PtNiTi2Ge2 (space group No. 115) by PET-OMAD-S (machine-learned potential) -> B_0 152 GPa
CaIn4Sb2 (space group C2/m) by PET-MAD-S 1.6 (machine-learned potential) -> B_0 36 GPa